Fe7Ge4 [P-6m2, hexagonal] by DFT-LDA => electronic DOS in a window of about ±0.4 eV centered on the Fermi energy 1.049 states/eV per atom, spin polarization near the Fermi level -35.73 %, largest atomic spin magnetic moment 2.207 μB